Simulation summary

WC gives tetragonal Nb₃Ag₂ [I4/mmm] a density of states within about 0.2 eV of the Fermi energy of 0.670 states/eV per atom. DFT (LDA) gives the (111) surface of cubic Fe [Fm3̄m] (9.8-Å-thick slab) a density of states within about 0.2 eV of the Fermi energy of 1.826 states/eV per atom. DFT (LDA) predicts that the (101̄0) surface of hexagonal LaY₂In₆ [P6/mmm] (7.4-Å-thick slab) (remark: doubtful) has a density of states within about 0.2 eV of the Fermi energy of 0.717 states/eV per atom. DFT (r2SCAN) predicts that the (110) surface of tetragonal MgTiCuIn [P4mm] (4.3-Å-thick slab) has a density of states within about 0.2 eV of the Fermi energy of 0.856 states/eV per atom.